## monoclinic Hf1 Nb2 Ta2 Zr1 (Cm)
RPA@r2SCAN results
E_mix (ref. HfTaNb and ZrTaNb, both P3m1): -1.769 meV atom⁻¹